DFT results

With DFT-r2SCAN, we obtain for In2Ca6N (Fm-3m, #225) a R(450 nm) of 40 %, a R(550 nm) of 48 %, a R(633 nm) of 46 % and a R(650 nm) of 46 %.
With DFT-r2SCAN, we obtain for LaRh3Si2 (Imma) a R(450 nm) of 44 %, a R(550 nm) of 53 %, a R(633 nm) of 53 % and a R(650 nm) of 52 %.